Computed values

compound; case; method; H-H distance at the transition state (a bond that the reaction forms) [Å]; N-H distance at the transition state (a bond that the reaction breaks) [Å]; lower bound on the transition state's imaginary frequency [cm-1]
4H-SiC(0001) with H on all other sites; reaction H(g) + NH2* → NH* + H2(g) (abstraction by a radical) at a surface Si atom, adjacent Si-H group, surface supercell of 0.98 nm²; r²SCAN+rVV10; 0.83; 1.44; 813